DFT results

[revPBE] Sb4SeSTe4, sheet (remark: doubtful: it includes the strain energy of another functional's geometry): ΔE_mix vs. isostructural 2D Sb2SeTe2 and 2D Sb2STe2 = -0.791 meV per atom